DFT results

| compound | symmetry | method | result |
|---|---|---|---|
| La₃MgZn | Cmcm | r2SCAN | shear modulus 22.4 GPa; Young's modulus 55.1 GPa; Poisson's ratio 0.23; D_calc 5.47 g cm⁻³; bulk modulus (K) 33.6 GPa; universal elastic anisotropy index 0.80 |
| W2Al | P-3m1 | r2SCAN | NN W–W separation 2.66 angstrom; NN Al–Al separation 2.72 angstrom |